r2SCAN+rVV10 run on chalcopyrite CuGaS2 finished: computed Kane energy of the transition across the least direct gap = 1.62 eV
DFT-r2SCAN run on CuAu-ordered GaSb0.5As0.5, gap: HSE06, wavelength: 589, thickness: 500 finished: computed Kane energy of the transition across the least direct gap = 7.02 eV
r2SCAN+U run on Ba3Ru2O9 in No. 15, gap: HSE06, wavelength: 589, thickness: 30 finished: computed Kane energy of the transition across the least direct gap = 0.00 eV
r2SCAN+rVV10 run on ordered InAs0.5P0.5 in No. 115 finished: computed Kane energy of the transition across the least direct gap = 13.89 eV
DFT-r2SCAN run on Y2Ti2O5S2 in No. 139 finished: computed Kane energy of the transition across the least direct gap = 0.00 eV
DFT-r2SCAN run on NaCa3RuO6 in No. 167, gap: HSE06, wavelength: 193, thickness: 500 finished: computed Kane energy of the transition across the least direct gap = 0.09 eV
DFT-r2SCAN run on PbTi2O6 in No. 60, gap: HSE06, wavelength: 589, thickness: 500 finished: computed Kane energy of the transition across the least direct gap = 0.03 eV
DFT-r2SCAN run on In3AlP4 in I-42m, gap: HSE06, wavelength: 589, thickness: 500 finished: computed Kane energy of the transition across the least direct gap = 8.97 eV
DFT-r2SCAN run on Sr2Cu2ZrSe5 in C2/m, gap: HSE06, wavelength: 589, thickness: 500 finished: computed Kane energy of the transition across the least direct gap = 0.05 eV
DFT-r2SCAN run on La2Zn2O5 in Pnma, gap: HSE06, wavelength: 589, thickness: 500 finished: computed Kane energy of the transition across the least direct gap = 0.00 eV
r2SCAN+U run on MnPtTeO6 in No. 163, gap: HSE06, wavelength: 589, thickness: 200 finished: computed Kane energy of the transition across the least direct gap = 0.00 eV
DFT-r2SCAN run on Nd3NS3 in No. 62 (remark: 4f levels left out) finished: computed Kane energy of the transition across the least direct gap = 0.00 eV